According to r2SCAN+rVV10, Lu4Y2O9 (#12) has a volume of 13.0 Å³ per atom.

According to r²SCAN, RbW3O8 (#164) has a volume of 18.1 Å³ per atom.

According to DD-r2SCANH, Be2(SO4)F2 (#121) has a calculated band gap of 12.31 eV.

At the GGA-PBE level, Ta4WSiB2 (#140) shows a net moment of 0.00 μB per atom.

According to r²SCAN, RbAg3Te2 (#12) has an energy of formation of -0.47 eV per atom.

According to RPBE, KCaO6(O2) (#120) (compare: mixture) has a volume in RPBE of 19.45 Å³ per atom, a formation energy in RPBE of -0.690 eV per atom and a largest moment on an atom in RPBE of 0.30 μB.

At the r²SCAN level, TaV2H (#194) shows a net moment of 0.00 μB per atom.

According to HSE, AgSbSe2 (#166) has a calculated band gap of 0.25 eV. Experiment gives AgSbSe2 (Fm-3m) a band gap of 0.58 eV (298 K).

At the r2SCAN+rVV10 level, RbOsCl6 (#148) shows a largest atomic moment of 1.59 μB, a magnetisation of 0.00 T and a lead of parallel spins over the best other order of -37 meV per magnetic atom.

At the GGA-PBE level, Ca5Pt9B2 (#166) shows a density of 11.54 g/cm³, an energy above competing phases of 103 meV/atom, a cohesive energy of 5.25 eV/atom and a states at Fermi level of 0.31 per eV per atom.

According to r²SCAN, Zr2BiAs (#194) has a density of 8.37 g/cm³, an energy above competing phases of -64 meV/atom, a cohesive energy of 5.10 eV/atom and a states at Fermi level of 0.28 per eV per atom.

At the r2SCAN+D4 level, TaTeSe (#51) shows a volume of 25.2 Å³ per atom.

According to r2SCAN+rVV10, K2Au3Sb2 (#156) has a calculated band gap of 0.16 eV.

At the r²SCAN level, Ba2Mn2SnSb3 (#71) shows a net moment of 0.00 μB per atom.

At the HSE level, ZnGeN2 (#26) shows a calculated band gap of 2.75 eV. As measured, ZnGeN2 (Pna21) has a band gap of 3.2 eV.

According to r2SCAN+D4, P2O2Cl2F2 (P21/m) has an energy of formation of -1.83 eV per atom.